crystal, symmetry, theory, specific heat at constant volume at 298 K [J/(g K)]
monoclinic CoC2O4·2H2O, C2/c, r2SCAN+U+rVV10, 0.923
orthorhombic Ba3BP3O12, Ibca, r2SCAN meta-GGA, 0.438
Y2MgSe4, Fd-3m, r2SCAN+rVV10, 0.320
trigonal Ba2(BO3)Br, P-3m1, r2SCAN meta-GGA, 0.326
hexagonal Y3CuGeS7, P6_3, r2SCAN meta-GGA, 0.432
brookite titanium dioxide, Pbca, r2SCAN meta-GGA, 0.691
orthorhombic strontium metasilicate, Pna2_1, r2SCAN meta-GGA, 0.531
CsCl-type cesium bromide, -, r2SCAN+rVV10, 0.232
SrHCl, P4/nmm, r2SCAN meta-GGA, 0.441
rhombohedral YInSe2, R-3m, r2SCAN+rVV10, 0.268
Ca(OH)Cl, P63mc, r2SCAN meta-GGA, 0.806
antiperovskite Li3OBr, Pm-3m, r2SCAN meta-GGA, 0.886
T′-La438, -, r2SCAN+U, 0.372
hexagonal tungsten bronze iron(III) fluoride, -, r2SCAN+U, 0.732
trigonal calcium iodide, P-3m1, r2SCAN+rVV10, 0.248
tetragonal CaGaAlSe4, P4/nbm, r2SCAN+rVV10, 0.359